Computed values

Task: estimate the HSE06 with spin-orbit coupling result for TlSbSe2 (R-3m).
Answer: HSE06 band gap including spin–orbit coupling 0.07 eV, E_inv (HSE06, negative for inverted bands) -0.07 eV and topological gap (HSE06) 0.07 eV

Task: estimate the HSE06 with spin-orbit coupling result for CLu2Pt (R-3m).
Answer: HSE06 band gap including spin–orbit coupling 0.19 eV, E_inv (HSE06, negative for inverted bands) -0.75 eV and topological gap (HSE06) 0.19 eV

Task: estimate the HSE06 with spin-orbit coupling result for thallium bismuth selenide (R-3m).
Answer: HSE06 band gap including spin–orbit coupling 0.14 eV, E_inv (HSE06, negative for inverted bands) -0.14 eV and topological gap (HSE06) 0.14 eV

Task: estimate the HSE06 with spin-orbit coupling result for Sb4Te (P2_1/m).
Answer: HSE06 band gap including spin–orbit coupling 0.00 eV and topological gap (HSE06) 0.00 eV